Simulation summary

compound	theory	remark	reaction enthalpy at 298 K [kJ/mol]
exchange reaction TaH<sub>2</sub>F<sub>3</sub>(g) + SiH<sub>4</sub>(g) → TaH<sub>3</sub>F<sub>2</sub>(g) + SiH<sub>3</sub>F(g)	CCSD(T)//ωB97X-D3(BJ)	not checked against measurements	38.6